First-principles data

At the PBEsol level, IrCo3 (space group #12) shows a N(E) within ~0.2 eV of E_F of 1.514 states/eV per atom, an average Fermi velocity of 2.643 10⁵ m/s, a spin polarisation near the Fermi level of -15.93 % and a maximum site-projected spin moment of 1.520 μB.